First-principles data

Hf4CuSi [P4/mcc], neutral O interstitial, 24-atom cell, from the pure elements; r2SCAN (remark: doubtful); ΔE_f: -4.41 eV
IrLiNa2Cl6 [R3], neutral interstitial hydrogen atom, pure-element reservoirs, 40-atom supercell; PBEsol; ΔE_f: 1.03 eV
AlAuHf [P31m], neutral antisite aluminum on the hafnium sublattice, pure-element reservoirs, 27-atom supercell; PBEsol; ΔE_f: 0.83 eV
HfPTe [C2/m], neutral missing hafnium atom, pure-element reservoirs, 30-atom supercell; PBEsol; ΔE_f: 4.72 eV